1. ZnSeO4 [I-4]: HSE06 mean atomic volume 18 Å³ per atom
2. ZrNb2C2 [C2/m]: r2SCAN mean atomic volume 14 Å³ per atom